Computed values

Task: estimate the optB88-vdW//rev-vdW-DF2 result for the reaction Cu(hfac)(cod)* + O* → Cu(cyclo[CH2CH2CHCHCH2CHCHCH])(hfac)* + OH* on Cu(111) (cod: 1,5-cyclooctadiene, hfac: hexafluoroacetylacetonate) (remark: this method puts whole depositions too far uphill).
Answer: energy change of the surface reaction, each species adsorbed on its own -0.07 eV

Task: estimate the RPBE//rev-vdW-DF2 result for the reaction Co(iPr-amd)2(g) + 24 H2O(g) → Co(s) + 12 CO2(g) + 4 HCN(g) + 39 H2(g) (iPr-amd: N,N'-diisopropylacetamidinate) (remark: this method missed its lab check, putting depositions too far uphill).
Answer: ΔE$_{elec}$ of reaction 18.59 eV, Δ$_{r}$G at 200 °C, p$_{i}$ = 1 bar for every gas -5.92 eV, Δ$_{r}$G at 300 °C, p$_{i}$ = 1 bar for every gas -9.46 eV and Δ$_{r}$G at 400 °C, p$_{i}$ = 1 bar for every gas -13.10 eV

Task: estimate the r²SCAN result for the scandium-tungsten pair (Sc$_{Hf}$–W$_{Hf}$) in baddeleyite-type HfO$_{2}$ (energetically preferred configuration in each charge state) (remark: the supercell may bias an open shell's anisotropy; not checked against measurements).
Answer: strain derivative of the formation energy in charge state 0 under tensile biaxial strain in the (001) plane 85 meV/% and dE_f/dε (uniaxial stress ∥ [100], tensile ε > 0, q = 0) 25 meV/%

Q: What does ωB97X-D3(BJ) give for the reactant complex of the gas-phase protolysis Ta(CH3)3Cl2 + HBr → Ta(CH3)3BrCl + HCl (singlet)?
A: The length of the Ta–Cl bond that is cleaved in the reaction is 2.35 Å, the Ta-Cl Mayer bond order (bond broken by the reaction) is 1.04, the length of the H–Br bond that is cleaved in the reaction is 1.43 Å, the H-Br Mayer bond order (bond broken by the reaction) is 0.95, the r(Ta–Br) for the bond made in the reaction is 4.14 Å and the Mayer bond order (MBO) of the Ta–Br bond created during the reaction is 0.06.

Q: What does HSE06 give for an O vacancy with added S near the interface of amorphous HfO2 on amorphous InGaZn4O7 (0.2 Å into the amorphous HfO2 from interface 1) (remark: one site in one model; one charge is only metastable; the defect moves or rebonds away from this site; includes a wider rearrangement of the stack; its depth differs with its charge; this method missed its lab check)?
A: The E$_{t}$ − E$_{v}$ (+4/+3), a-InGaZn$_{4}$O$_{7}$ is 3.20 eV.

Q: What does r2SCAN+rVV10//rev-vdW-DF2 give for the reaction Co(iPr-amd)2(g) + 4 SiH3Cl(g) → CoSi2(s) + 2 HiPr-amd(g) + 2 SiCl2(g) + 5 H2(g) (HiPr-amd: N,N'-diisopropylacetamidine, iPr-amd: N,N'-diisopropylacetamidinate) (remark: this method missed its lab check, putting depositions too far uphill)?
A: The ΔE$_{elec}$ of reaction is 0.34 eV, the Δ$_{r}$G at 200 °C, p$_{i}$ = 1 bar for every gas is -2.22 eV, the Δ$_{r}$G at 300 °C, p$_{i}$ = 1 bar for every gas is -2.73 eV and the Δ$_{r}$G at 400 °C, p$_{i}$ = 1 bar for every gas is -3.24 eV.

Q: What does r²SCAN give for brittle cleavage parallel to the (100) crystallographic plane of BP (No. 216) (fracture surfaces ending in P and B layers respectively, originally 1.13 Å apart) (remark: not checked against measurements)?
A: The ideal cleavage strength (rigid separation) is 71.5 GPa and the critical opening δ$_{c}$ at peak cohesive stress is 0.6 Å.

Task: estimate the rev-vdW-DF2 result for Sn_6/SiO$_{2}$(101) (α-cristobalite, 2.4 OSiMe3 nm⁻², 2.4 OH nm⁻²) (most favorable adsorption geometry found, cluster unreacted with the surface) (remark: the same calculation in r2SCAN+rVV10 missed its lab check; may include a change of the surface itself).
Answer: E_3 + E_3 − E$_{N}$ (adsorbed clusters, N the total number of atoms) 4.24 eV

Task: estimate the optB88-vdW//rev-vdW-DF2 result for O$_{3}$ on Ru(0001) with 3.1 Me-amd nm⁻² preadsorbed (1.59 nm² cell, Me-amd: N,N'-dimethylacetamidinate) (remark: the same calculation in rev-vdW-DF2 missed its lab check on clean surfaces; includes a transfer of charge that depends on the cell, and is probably overstated; an adsorbed state may be short-lived; only a state on top of the layer, and a chemisorbed one may have been missed; it may split as it lands).
Answer: E$_{ads}$ (negative if bound) -1.85 eV

Task: estimate the PBEsol ΔSCF on r2SCAN+rVV10 geometries result for an F atom (bonded to Ti, and to Mo of the surface; one of 3 alike) of intact adsorbed TiF4 on uncovered (110) face of molybdenum (areal coverage of 0.89 per square nanometer) (remark: not checked against measurements).
Answer: BE(F 1s) + Φ(adsorbate-free surface) − BE(F 1s, F bonded to Ti in TiF$_{4}$ gas) -3.59 eV

Task: estimate the r²SCAN result for W substituting for Si at the (211) twin boundary in C11b MoSi2 (substituting on the most open Si site, one solute atom per 0.85 nm²) (remark: not checked against measurements).
Answer: bulk-to-segregation-site energy difference for the solute, substitutional in bulk MoSi$_{2}$ as reference (negative = exothermic segregation) -2.92 eV

Task: estimate the PBEsol result for a random distribution of Pt on the Ni sublattice of NiAl (No. 221) (defect-to-lattice-site ratio 6.1:100, corresponding to 12% of the nickel positions).
Answer: RMS atomic displacement from lattice sites 0.06 Å and largest principal strain against the perfect crystal at equal volume, in any cell, uncertain by up to 2 points 0.2 %